Simulation summary

Ca substituting for Ba (CaBa) (site 1 of 2) in orthorhombic barium metatitanate (BaTiO$_{3}$) (C222$_{1}$) (1 of 6 replaced) was studied in r2SCAN, where its substitution energy equals 0.61 eV. cubic tantalum ruthenium boride TaRu$_{3}$B (Pm$\bar{3}$m) was studied in HSE12, where its density of states within about 0.4 eV of the Fermi energy equals 0.175 states/eV per atom.